| Formula | Symmetry | System | Theory | Remark | Result | experiment |
|---|---|---|---|---|---|---|
| Ca2La2Ru | No. 123 | neutral antisite Ca on the La sublattice, relative to the pure elements, supercell of 30 atoms | WC | doubtful: it includes the strain energy of another functional's geometry | formation energy 0.20 eV | - |
| Na4Cd4As3P | No. 215 | - | DFT (PBEsol) | - | bulk modulus 46 GPa | - |
| Al2PSb | No. 122 | As-on-Sb substitution, on 1 of 16 sublattice sites | MACE-MPA-0 (machine-learned potential) | - | substitution energy -0.70 eV | - |
| Y3RhNi | P21/m | (110) surface, 13.7 Å film | DFT (PBEsol) | - | surface energy 1.43 J/m2 | - |
| SrPd3Au2 | No. 191 | neutral antisite Sr on the Au sublattice, 36 atoms/cell | r2SCAN meta-GGA | - | density of states within about 0.4 eV of the Fermi level 0.432 states/eV per atom | - |
| Co | P6/mmm | (0001) surface, 8.8 Å film | DFT-LDA | - | surface energy 3.39 J/m2 | Co (Fm-3m): mean surface energy = 1.95 J/m² (solid-vapour, near melting point) |
| Pd3Au3Ag | No. 176 | - | DFT (PBEsol) | - | density of states within about 0.4 eV of the Fermi level 0.747 states/eV per atom; shear modulus (Hill average) 46.46 GPa; Young's modulus (Hill average) 128.1 GPa; elastic constant C11 252.7 GPa; elastic constant C12 154.6 GPa; elastic constant C13 124.1 GPa | - |
| Au | No. 225 | Ge at a substitutional site, on 1 of 27 sublattice sites | r2SCAN meta-GGA | doubtful | density of states within about 0.4 eV of the Fermi level 0.260 states/eV per atom | - |
| RuAgCu2 | P3m1 | - | DFT (PBEsol) | - | bulk modulus 184 GPa | - |
| HfZrAuAg | No. 99 | neutral antisite Zr on the Hf sublattice, relative to the pure elements, supercell of 32 atoms | r2SCAN+SOC | doubtful: it includes the strain energy of another functional's geometry | formation energy -0.03 eV | - |
| TiWNi2Si2 | No. 11 | (010) surface, 9.0 Å thick film | r2SCAN meta-GGA | - | surface energy 2.73 J/m2 | - |
| Ir4RhAl5 | No. 123 | - | PET-OMat-S (machine-learned potential) | - | shear modulus (Hill average) 102.3 GPa; Young's modulus (Hill average) 265.8 GPa; elastic constant C11 326.6 GPa; elastic constant C12 166.3 GPa; elastic constant C13 169.0 GPa; elastic constant C33 318.3 GPa | - |
| K2MnHgCl6 | P-1 | (110) surface, 3.6 Å film | HSE06 hybrid DFT | not the ground state | ionization potential 6.15 eV | - |
| Mg2FeTaO6 | R3 | Cl substituting for O (site 1 of 2), 16.7% Cl | PBEsol+DMFT | not the ground state | largest lasting moment of a d shell in the paramagnet 3.852 μB; largest instantaneous moment of a d shell 3.873 μB | - |
| LaScGa2 | No. 225 | neutral H interstitial, relative to the pure elements, supercell of 32 atoms | r2SCAN+D3(BJ)+SOC | doubtful: it includes the strain energy of another functional's geometry | formation energy 0.08 eV | - |
| MgY2Sc | P4/mmm | (110) surface, 7.4 Å film | optPBE-vdW | - | work function 3.35 eV | - |